transition-state theory on optB88-vdW//r2SCAN+rVV10 gives the reaction MoCl5 → MoCl4* + Cl* on clean W(110) (A = 1.13 nm², P = 10 Pa) (remark: r2SCAN+rVV10 missed its lab check on sticking probabilities; a lower, reacted state exists; the product can fall back, so it assumes a further step that takes 1 s) a log10 of the net turnover frequency in s⁻¹ at 150 °C, neglecting competing reactions of 1.1, a log10 of the net turnover frequency in s⁻¹ at 250 °C, neglecting competing reactions of 1.0, a log10 of the net turnover frequency in s⁻¹ at 350 °C, neglecting competing reactions of 0.8 and a log10 of the net turnover frequency in s⁻¹ at 450 °C, neglecting competing reactions of 0.8.

transition-state theory on rev-vdW-DF2//r2SCAN+rVV10 gives the reaction O-H* + Ru(tmm)(CO)3 → O-Ru(CO)3(tmm·H)* (Ru(tmm)(CO)3 = tricarbonyl(trimethylenemethane)ruthenium) at a full inhibitor layer of trimethoxy(propyl)silane (bound by Si(nPr)(OMe)3 + H* → SiC5H13O2* + CH4O; 1.6 per nm²), less one molecule per cell, on amorphous Ta2O5 surface with an OH density of 4.7 nm⁻² (A = 1.27 nm², P = 10 Pa) (remark: not checked against measurements; one patch of a glass that a learned potential made; the product can fall back, so it assumes a further step that takes 1 s; the slab has a lower form; with estimated vibrations) a log10 of the net turnover frequency in s⁻¹ at 150 °C, neglecting competing reactions of -7.2, a log10 of the net turnover frequency in s⁻¹ at 250 °C, neglecting competing reactions of -7.5 and a log10 of the net turnover frequency in s⁻¹ at 350 °C, neglecting competing reactions of -8.5.

transition-state theory on r2SCAN+rVV10 predicts that the reaction Hf(NMe2)4 → C8H23HfN4* + H* (by C-H scission; Hf(NMe2)4 = tetrakis(dimethylamido)hafnium) at a full inhibitor layer of bis(dimethylamino)dimethylsilane (bound by SiMe2(NMe2)2 → SiC6H17N2* + ½ H2; 2.0 per nm²), less one molecule per cell, on clean Mo(110) (A = 1.54 nm², P = 10 Pa) (remark: not checked against measurements; an unconfirmed saddle; assumes that the H is carried off; the inhibitors move aside, over an unknown barrier; with estimated vibrations) has a log10 of the net turnover frequency in s⁻¹ at 150 °C, neglecting competing reactions of 4.1, a log10 of the net turnover frequency in s⁻¹ at 250 °C, neglecting competing reactions of 3.2 and a log10 of the net turnover frequency in s⁻¹ at 350 °C, neglecting competing reactions of 1.8.

transition-state theory on r2SCAN+rVV10 predicts that the reaction PCl3 → PCl2* + Cl* on clean p(2×2)-reconstructed Si0.5Ge0.5(100) surface with asymmetric dimers (A = 1.22 nm², P = 10 Pa) (remark: this method missed its lab check on sticking probabilities; an upper limit; no saddle was found; one random arrangement of the alloy) has a log10 of the net turnover frequency in s⁻¹ at 150 °C, neglecting competing reactions of 4.3, a log10 of the net turnover frequency in s⁻¹ at 250 °C, neglecting competing reactions of 4.3, a log10 of the net turnover frequency in s⁻¹ at 350 °C, neglecting competing reactions of 4.3 and a log10 of the net turnover frequency in s⁻¹ at 450 °C, neglecting competing reactions of 4.2.

transition-state theory on rev-vdW-DF2//r2SCAN+rVV10 predicts that the reaction [C5H7O2]* + WF6 → F* + [C5H7O2]WF5 at a full inhibitor layer of acetylacetone (enol) (bound by Hacac + NH2* → C5H7O2* + NH3; 3.4 per nm²), less one molecule per cell, on a-Si3N4 with 4.3 NH2/nm² and 4.3 NH/nm² (A = 1.16 nm², P = 10 Pa) (remark: not checked against measurements; from a constrained structure, not a true saddle; its edge-sharing tetrahedra may be unusually reactive; one patch of a glass that a learned potential made; the slab has a lower form; with estimated vibrations) has a log10 of the net turnover frequency in s⁻¹ at 250 °C, neglecting competing reactions of -21.2, a log10 of the net turnover frequency in s⁻¹ at 400 °C, neglecting competing reactions of -16.3 and a log10 of the net turnover frequency in s⁻¹ at 550 °C, neglecting competing reactions of -13.1.

transition-state theory on r2SCAN+rVV10 gives the reaction MoF6 → MoF5* + F* on clean Cu(100) (A = 1.01 nm², P = 10 Pa) (remark: this method missed its lab check on sticking probabilities; the product can fall back, so it assumes a further step that takes 1 s) a log10 of the net turnover frequency in s⁻¹ at 150 °C, neglecting competing reactions of -4.2, a log10 of the net turnover frequency in s⁻¹ at 250 °C, neglecting competing reactions of -3.3, a log10 of the net turnover frequency in s⁻¹ at 350 °C, neglecting competing reactions of -2.8 and a log10 of the net turnover frequency in s⁻¹ at 450 °C, neglecting competing reactions of -2.4.

transition-state theory on ωB97M-V//r2SCAN+rVV10 predicts that the reaction SiCl4 → SiCl3* + Cl* on amorphous Al2O3 with 7.2 OH per nm² (1.11 nm² cell, gas at 10 Pa) (remark: r2SCAN+rVV10 missed its lab check on sticking probabilities; a higher saddle may lie on the way; a product has no bond to the surface, and might desorb; includes a surface proton's move; one patch of a glass that a learned potential made; other bonds change too; the product can fall back, so it assumes a further step that takes 1 s; the slab has a lower form; with estimated vibrations) has a log10 of the net turnover frequency in s⁻¹ at 150 °C, neglecting competing reactions of 1.0, a log10 of the net turnover frequency in s⁻¹ at 250 °C, neglecting competing reactions of -1.8, a log10 of the net turnover frequency in s⁻¹ at 350 °C, neglecting competing reactions of -3.7 and a log10 of the net turnover frequency in s⁻¹ at 450 °C, neglecting competing reactions of -5.0.

transition-state theory on rev-vdW-DF2//r2SCAN+rVV10 predicts that the reaction O-H* + HfCp2Me2 → O-Hf(C5H5)Me2* + CpH (HfCp2Me2 = bis(cyclopentadienyl)dimethylhafnium) on model native oxide of Mo: a-MoO3, 4.1 OH nm⁻² (A = 1.46 nm², P = 10 Pa) (remark: this method missed its lab check on sticking probabilities; an upper limit; from a constrained structure, not a true saddle; one patch of a glass that a learned potential made; with estimated vibrations) has a log10 of the net turnover frequency in s⁻¹ at 150 °C, neglecting competing reactions of -6.1, a log10 of the net turnover frequency in s⁻¹ at 250 °C, neglecting competing reactions of -5.3, a log10 of the net turnover frequency in s⁻¹ at 350 °C, neglecting competing reactions of -4.7 and a log10 of the net turnover frequency in s⁻¹ at 450 °C, neglecting competing reactions of -4.3.

transition-state theory on rev-vdW-DF2//r2SCAN+rVV10 predicts that the reaction MoCl5 → MoCl4* + Cl* at a full inhibitor layer of acetic acid (bound by AcOH + OH* → C2H3O2* + H2O; 4.1 per nm²), less one molecule per cell, on amorphous TiO2 with 4.1 OH per nm² (1.46 nm² cell, gas at 10 Pa) (remark: not checked against measurements; one patch of a glass that a learned potential made; the product can fall back, so it assumes a further step that takes 1 s; with estimated vibrations) has a log10 of the net turnover frequency in s⁻¹ at 250 °C, neglecting competing reactions of -8.7, a log10 of the net turnover frequency in s⁻¹ at 400 °C, neglecting competing reactions of -9.9 and a log10 of the net turnover frequency in s⁻¹ at 550 °C, neglecting competing reactions of -10.7.

transition-state theory on HSE06-D3(BJ)//r2SCAN+rVV10 predicts that the reaction iPrOH → OiPr* + H* (by O-H scission, opening one of the surface's Si-O bonds; iPrOH = isopropanol) on methylated amorphous SiO2 (a model of SiOCH), with 2.8 Si-CH3 and 1.4 OH per nm² (1.45 nm² cell, gas at 10 Pa) (remark: r2SCAN+rVV10 missed its lab check on sticking probabilities; one patch of a glass that a learned potential made; the product can fall back, so it assumes a further step that takes 1 s; the slab may have a lower form; with estimated vibrations) has a log10 of the net turnover frequency in s⁻¹ at 150 °C, neglecting competing reactions of -13.0, a log10 of the net turnover frequency in s⁻¹ at 250 °C, neglecting competing reactions of -13.3, a log10 of the net turnover frequency in s⁻¹ at 350 °C, neglecting competing reactions of -13.4 and a log10 of the net turnover frequency in s⁻¹ at 450 °C, neglecting competing reactions of -13.6.

transition-state theory on optB88-vdW//r2SCAN+rVV10 predicts that the reaction [C4H9S]* + HfCp(OMe)3 → OMe* + [C4H9S]Hf(C5H5)(OMe)2 (HfCp(OMe)3 = (cyclopentadienyl)trimethoxohafnium) at a full inhibitor layer of butanethiol (bound by BuSH → C4H9S* + ½ H2; 5.7 per nm²) on clean Ru(0001) (A = 1.57 nm², P = 10 Pa) (remark: not checked against measurements; from a constrained structure, not a true saddle; the final products' energy is unknown; with estimated vibrations) has a log10 of the net turnover frequency in s⁻¹ at 150 °C, neglecting competing reactions of -78.3, a log10 of the net turnover frequency in s⁻¹ at 250 °C, neglecting competing reactions of -64.5 and a log10 of the net turnover frequency in s⁻¹ at 350 °C, neglecting competing reactions of -55.1.

transition-state theory on r2SCAN+rVV10 predicts that the reaction N-H* + MoCl5 → N-MoCl4* + HCl on AlN(0001) with 3/4 ML NH2 and 1/4 ML NH3 on the top-layer Al atoms (A = 1.00 nm², P = 10 Pa) (remark: this method missed its lab check on sticking probabilities; a lower path may exist; a proton moves first, over the path's highest saddle; includes a surface proton's move; other bonds change too; the polar slab has an unscreened field) has a log10 of the net turnover frequency in s⁻¹ at 150 °C, neglecting competing reactions of 1.5, a log10 of the net turnover frequency in s⁻¹ at 250 °C, neglecting competing reactions of 1.0, a log10 of the net turnover frequency in s⁻¹ at 350 °C, neglecting competing reactions of 0.6 and a log10 of the net turnover frequency in s⁻¹ at 450 °C, neglecting competing reactions of 0.4.